DFT results

Formula	Symmetry	System	Functional	Average DOS within approximately ±0.4 eV of the Fermi level [states/eV per atom]
NbMoSe4	P-6m2	neutral Mo vacancy, 24-atom cell	rev-vdW-DF2	0.753